DFT results

PBEsol on HSE06 geometries run on zinc-blende GaAs (F-43m), Cr at the Ga position, charge -1, spin 2, about Cs symmetry, nucleus: As with 3 Ga at 2.41 to 2.43 Å and 1 Cr at 2.51 Å, 2.51 Å from the atom with the most spin (remark: the isotropic part lacks core polarization; in a test radical the isotropic part was over 25% off the all-electron value) finished: isotropic hyperfine coupling to arsenic-75 = -13.0 MHz, ⁷⁵As anisotropic HFCC (A∥ − A_iso)/2 = -2.44 MHz